r²SCAN predicts that ordered PdNiGe0.5Si0.5 (No. 187) has an enthalpy of formation of -0.26 eV/atom.
PET-OMat-S (machine-learned potential) predicts that GeC (No. 194) (remark: doubtful: it includes the strain energy of another functional's geometry) has an enthalpy of formation of 0.83 eV/atom.
PBE+D3(BJ) predicts that BiHgO2 (No. 11) has an enthalpy of formation of -0.77 eV/atom.
MACE-MPA-0+D3(BJ) (machine-learned potential) gives GaScO3 (No. 12) an enthalpy of formation of -2.94 eV/atom.
r²SCAN+D3(BJ) gives BiSbSe3 (No. 8) (remark: doubtful: it includes the strain energy of another functional's geometry) an enthalpy of formation of -0.31 eV/atom.
PBEsol predicts that Cu4Cd3O7 (No. 44) has an enthalpy of formation of -0.70 eV/atom.
LDA gives MoPtNi (Imm2) an enthalpy of formation of -0.29 eV/atom.
PBE predicts that LiBiS3 (R-3c) has an enthalpy of formation of -0.14 eV/atom.
PBEsol predicts that RuTl3 (P42/mnm) has an enthalpy of formation of 0.16 eV/atom.
PBEsol predicts that NbLaSe4 (No. 115) has an enthalpy of formation of -0.94 eV/atom.
MS2 gives Ta2AgCuO6 (No. 155) (remark: doubtful: it includes the strain energy of another functional's geometry) an enthalpy of formation of -1.92 eV/atom.
PBE gives Ga4ISe2S (No. 8) an enthalpy of formation of -0.33 eV/atom.
PBE+U gives MnGa2O4 (Fd-3m) an enthalpy of formation of -2.22 eV/atom.
SCAN predicts that SnGeSiTe6 (No. 9) (remark: doubtful: it includes the strain energy of another functional's geometry) has an enthalpy of formation of 0.01 eV/atom.
PBEsol gives NbSiO4 (I41md) an enthalpy of formation of -2.59 eV/atom.
r²SCAN predicts that BiSn5Cu3Au3 (No. 156) has an enthalpy of formation of -0.05 eV/atom.
MACE-MPA-0+D3(BJ) (machine-learned potential) gives PbGeCO (P3m1) an enthalpy of formation of -0.19 eV/atom.
PBEsol predicts that CoMn3 (No. 123) (remark: doubtful) has an enthalpy of formation of 0.07 eV/atom.
PW91 predicts that FeHfGe (No. 189) (remark: doubtful: it includes the strain energy of another functional's geometry) has an enthalpy of formation of -0.52 eV/atom.
LDA predicts that ordered Zr0.75Ti0.25O2 (No. 25) has an enthalpy of formation of -3.69 eV/atom.
BLYP gives AlFeLa2O6 (No. 87) (remark: doubtful: it includes the strain energy of another functional's geometry) an enthalpy of formation of -2.89 eV/atom.
PBE predicts that CuInSn (I4mm) (remark: doubtful: it includes the strain energy of another functional's geometry) has an enthalpy of formation of 0.10 eV/atom.
PBEsol gives PbSi7 (No. 6) (remark: doubtful: it includes the strain energy of another functional's geometry) an enthalpy of formation of 0.16 eV/atom.
AM05 predicts that ordered Ge0.875Si0.125 (No. 8) (remark: doubtful: it includes the strain energy of another functional's geometry) has an enthalpy of formation of 0.00 eV/atom.